Computed values

According to transition-state theory on r2SCAN+rVV10, the reaction Ru(tmm)(CO)3 → Ru(tmm)(CO)2* + CO* (Ru(tmm)(CO)3 = tricarbonyl(trimethylenemethane)ruthenium) at a full inhibitor layer of trimethylamine (bound by NMe3 → C3H8N* + ½ H2; 3.2 per nm²) on clean (0001) facet of Ru (10 Pa gas pressure, 1.57 nm² cell) (remark: not checked against measurements; from a constrained structure, not a true saddle; other bonds change too; the inhibitors move aside, over an unknown barrier; the top may be a constrained point on the way into the layer; with estimated vibrations) has a log10(ν / s⁻¹) of the reaction out of the adsorbed state at 250 °C of 12.8 and a log10 of the rate constant from the adsorbed state in s⁻¹ at 250 °C of 1.3.
At the transition-state theory on r2SCAN+rVV10 level, the reaction O-H* + Hf(MeCp)2Me2 → O-Hf(MeCp)Me2* + MeCpH (Hf(MeCp)2Me2 = dimethylbis(methylcyclopentadienyl)hafnium) on β-Si₃N₄(0001) with 6.0 × 10¹⁴ cm⁻² OH and 6.0 × 10¹⁴ cm⁻² NH (10 Pa gas pressure, 1.50 nm² cell) (remark: this method missed its lab check on sticking probabilities; a lower path may exist; the slab has a lower form; with estimated vibrations) shows a log10(ν / s⁻¹) of the reaction out of the adsorbed state at 250 °C of 12.4 and a log10 of the rate constant from the adsorbed state in s⁻¹ at 250 °C of -3.9.
At the transition-state theory on r2SCAN+rVV10 level, the reaction [CH2O]* + Mo(cht)(CO)3 → [CH2O]Mo(cht)(CO)2* + CO (Mo(cht)(CO)3 = tricarbonyl(cycloheptatriene)molybdenum) at a full inhibitor layer of trimethoxy(propyl)silane (bound by Si(nPr)(OMe)3 → SiC5H13O2* + CH2O* + ½ H2; 2.0 per nm²) on clean (110) facet of W (10 Pa gas pressure, 1.48 nm² cell) (remark: not checked against measurements; from a constrained structure, not a true saddle; the constraint may raise the top; with estimated vibrations) shows a log10(ν / s⁻¹) of the reaction out of the adsorbed state at 250 °C of 9.4 and a log10 of the rate constant from the adsorbed state in s⁻¹ at 250 °C of -11.3.